r2SCAN+rVV10 run on H-terminated Si(111) with one H per top-layer Si atom, etch step (*Si)SiH2F → *SiH + SiHF(g) (SiHF leaving), 1.15 nm² cell finished: bond distance of the new Si–H bond in the final state = 1.50 Å